Crystal  Space group  Case  Functional  Remark  Result
CoMoTiHf  P4mm  -  DFT-LDA  doubtful  largest spin moment on one atom 0.000 μB
AlTlPo2  I4/mcm  (001) biaxial strain, ε = +3%  GGA-PBEsol  -  volume 32.9 Å³/atom
W2V5  R-3m  -  r²SCAN+SOC  -  density of states within about 0.2 eV of the Fermi level 1.210 states/eV per atom
Bi2Ga2Au5Co  P3m1  -  GGA-PBEsol  -  lattice constant a 4.341 Å; lattice constant c 12.57 Å; density 12.96 g/cm³; mean distance to the nearest neighbour 2.649 Å